Calculated properties

[PBE+D3(BJ)] MoSTe (R3m), free-standing 2D crystal, 1 ML (remark: doubtful): VBM depth below vacuum = 4.5 eV
[DFT (PBEsol)] Sn3La4 (I-43d): formation energy = -0.8 eV atom⁻¹